Q: What does MACE-MPA-0 (machine-learned potential) give for NiCo5ZrGe6 in Cmm2 ((010) in-plane biaxial strain of -1%)?
A: The ΔE vs. the undeformed cell is 3.115 meV/atom and the average in-plane stress (σxx + σyy)/2 (tensile > 0) is -3.803 GPa.

Task: estimate the PET-OMat-S (machine-learned potential) result for CdSiAs2 in Amm2.
Answer: K0 50 GPa

Task: estimate the HSE06 result for Zr4FeIr3 in I4/mmm.
Answer: formation energy per atom -0.77 eV atom⁻¹

Task: estimate the LDA result for Cu3Ir2Ni in Pmmm.
Answer: mean density of states in a window of roughly ±0.2 eV centred on EF 0.930 states/eV per atom

Q: What does rVV10 give for CmPt2 in Fd-3m?
A: The magnetic moment is 2.32 μ_B/atom.

Task: estimate the LDA result for AgWZr2 in P4/mmm.
Answer: mean density of states in a window of roughly ±0.2 eV centred on EF 0.859 states/eV per atom and average vF 3.820 10⁵ m/s

Task: estimate the rVV10 result for Mn3VNb2 in P6_3/mmc (magnetic moments in a 120° arrangement) (remark: doubtful).
Answer: magnetic moment 0.00 μ_B/atom

Q: What does PET-OMat-S (machine-learned potential) give for GaInAu2Te4 in I-42m (remark: without LO-TO splitting)?
A: The highest-frequency Γ mode without LO–TO splitting is 182 cm⁻¹.

Q: What does PBEsol+DMFT give for NbTa3O5 in Cm?
A: The largest long-lived d-shell local moment in the paramagnetic state is 0.062 Bohr magnetons, the largest instantaneous d-shell moment m_inst is 1.557 Bohr magnetons and the quasiparticle mass enhancement factor m*/mb is 1.028.

Q: What does PET-OMat-S+D3(BJ) (machine-learned potential) give for C3H3BrN2O3 in P21/m (at 6 GPa)?
A: The cell volume per atom is 9.4 Å³ per atom.

Task: estimate the PBEsol result for HgLi2SiSSe3 in Cm.
Answer: effective mass of electrons 0.18 m0

Task: estimate the optB86b-vdW result for RuLiO3 in R-3c.
Answer: mean density of states in a window of roughly ±0.4 eV centred on EF 0.629 states/eV per atom

Q: What does LDA give for AlAsO4 in C2221?
A: The directional harmonic mean hole mass ⟨1/mh*⟩⁻¹ is 2.086 m0.

Task: estimate the MACE-MPA-0+D3(BJ) (machine-learned potential) result for BaGa2HfO6 in R-3.
Answer: K0 98 GPa

Task: estimate the SevenNet-0+D3(BJ) (machine-learned potential) result for ZrP2O6Cl2 in P-3m1.
Answer: lowest optical-branch frequency at the BZ center (negative for an imaginary mode) 75.39 cm⁻¹

Task: estimate the SCAN result for Ca2TlKBr6 in R3.
Answer: theoretical bandgap energy 4.45 eV

Q: What does r²SCAN give for Ni3Ru3Co in Imm2 (remark: doubtful: it includes the strain energy of another functional's geometry)?
A: The formation energy per atom is 0.15 eV atom⁻¹.

When WO3 (P21/c) is measured, the refractive index is 2.3.
Q: What does PBEsol give for WO3 in P6322 (remark: doubtful: two programs disagree under PBEsol)?
A: The strong-absorption onset (α = 10 μm⁻¹) is 1.950 eV, the reflectivity at 589 nm is 38.22 %, the real refractive index (589 nm) is 4.039 and the imaginary part of the refractive index at 193 nm is 0.734.

Q: What does SCAN+rVV10 give for Li2TaO3 in C2/m (Immm order) (remark: doubtful: it includes the strain energy of another functional's geometry)?
A: The total energy with respect to the C2/m-ordered phase is -5.500 meV/atom.

Q: What does LDA give for hafnium pentatelluride (HfTe5) in Cmcm (remark: doubtful: it includes the strain energy of another functional's geometry)?
A: The formation energy per atom is -0.43 eV atom⁻¹.

Task: estimate the r2SCAN+rVV10 result for Re2Zr2STe7 in P3m1.
Answer: mean density of states in a window of roughly ±0.4 eV centred on EF 0.537 states/eV per atom

Task: estimate the HSE06 result for InFeRuNb in F-43m ((001) in-plane biaxial strain of +3%).
Answer: cell volume per atom 15.6 Å³ per atom

Q: What does LDA give for Cu4Ag3In3Sn2 in R3m?
A: The mean density of states in a window of roughly ±0.4 eV centred on EF is 0.332 states/eV per atom.

Task: estimate the GLLB-SC result for SrSbS4 in P-1.
Answer: theoretical bandgap energy 1.97 eV